When the etch step (*O)3SiF + HF(g) + H2O(g) → (*O)2SiF2 + *OH + H2O(g) (HF breaking the Si-O back bond, with H2O as the proton's relay) on α-cristobalite SiO2(101) with 4.9 NH2 per nm² (1.63 nm² cell) is calculated with r2SCAN+rVV10 (remark: the surface is metastable, as it has a lower form), the change in supercell dipole along the outward surface normal, from the pre-reaction surface to the post-reaction surface free of gaseous products is -0.18 e Å.
When the reaction PH3(g) → PH2* + H* (dissociative adsorption; PH2 goes to the Al atom and H to the N atom) at two bonded surface atoms (bare Al and bare N) on clean (11-20) AlN (1.07 nm² cell) is calculated with r2SCAN+rVV10, the surface-normal dipole of the simulation cell at the TS minus that of the surface before reaction (positive outwards) is 0.10 e Å and the change in the cell's outward dipole with the products adsorbed, from the surface before the step is -0.33 e Å.
When the etch step (*Ge)2(*GeF)GeF + Cl2(g) → (*Ge)2GeClF + *GeClF (Cl2 breaking the Ge-Ge dimer bond) on Ge(100)(2×1) with two F atoms per dimer (one on each Ge) (1.28 nm² cell) is calculated with r2SCAN+rVV10 (remark: a state is metallic, and so sensitive to the k-mesh), the out-of-plane dipole change per cell at the transition state (relative to the surface before reaction, positive outwards) is 0.20 e Å.
We ran r2SCAN+rVV10 on the etch step *NH + HF(g) → F (on 1 Ga) + *NH-H (HF splitting its H-F bond) on GaN(10-10), with one OH on each top Ga and one H on each top N (0.99 nm² cell) and found that its change in outward dipole moment per cell from the initial surface to the adsorbed products is -0.16 e Å.
When the etch step H(g) → H (on the site's neighbour Si), with the surface's Si-Si parted (the first reaction of H• near the Si-Si back bond of (*Ge)(*GeF)(*Si)SiF) on Si0.5Ge0.5(100)-(2×1), with one F on each dimer atom (near the site: one Si that starts bonded to Si at 2.35, Si at 2.36, Si at 2.37 and Ge at 2.40 Å, 1.22 nm² cell) is calculated with r2SCAN+rVV10 (remark: one random arrangement of the alloy), the change in outward dipole moment per cell from the initial surface to the adsorbed products is -0.06 e Å.
We ran r2SCAN+rVV10 on the etch step (*Si)3Si(OH) + HCl(g) → (*Si)2SiCl(OH) + *SiH (HCl breaking the Si-Si back bond) on Si(111), with one OH on each top Si atom (1.15 nm² cell) and found that its change in outward dipole moment per cell from the initial surface to the adsorbed products is -0.14 e Å.